Computed values

Q: What does SevenNet-l3i5 (machine-learned potential) give for CsZnAlF$_6$ in P312, No. 149?
A: The cell volume per atom is 17.7 A^3/atom.